HISS + transition-state theory with a kT/h prefactor predicts that a twofold-coordinated N with a dangling bond (bonded to two Si) near Si3N4/Al0.25Ga0.75N interfaces on polar Al0.25Ga0.75N faces (1.8 Å into the amorphous Si3N4 from interface 2, the N face, (000-1), of Al0.25Ga0.75N against Si3N4, total charge 0, reaction: among the atoms of N• + H2, a step that breaks N-H and N-H and forms N-Si, N-H and Si-H) (remark: one path at one site in one model; a more direct path may be much lower; the dangling bond's spin starts on another atom; more than one step, with one saddle converged; the products have a lower arrangement; not checked against measurements) has a log10(k_reverse [s⁻¹]) at 125 °C, incl. ZPE of 10.1 and a log10(k_reverse [s⁻¹]) at 400 °C, incl. ZPE of 11.5.

HSE06 + transition-state theory with a kT/h prefactor predicts that a Si dangling bond backed by two O and one Si near the SiO2/Si(110) interface (1.4 Å into the amorphous SiO2 from interface 1, total charge 0, reaction: Si• + H2O → Si-OH + H) (remark: one path at one site in one model; the released atom ends up bonded, not free; an end point may not be fully relaxed; more than one step, with one saddle converged; not checked against measurements) has a log10(k_reverse [s⁻¹]) at 125 °C, incl. ZPE of 0.1 and a log10(k_reverse [s⁻¹]) at 400 °C, incl. ZPE of 5.5.